We ran HISS on near-interface oxygen vacancy in a-SiO2/a-InGaZnO4 (2.2 Å from interface 2 on the amorphous InGaZnO4 side) (remark: one site in one model; one charge is only metastable; the glass itself may hold the carrier; includes a wider rearrangement of the stack; an unsure charge correction; a lower structure may be missing; the same calculation in HSE06 missed its lab check) and found that its Fermi level above the amorphous InGaZnO4 VBM at which charge states +2 and +1 have equal formation energy is 3.95 eV.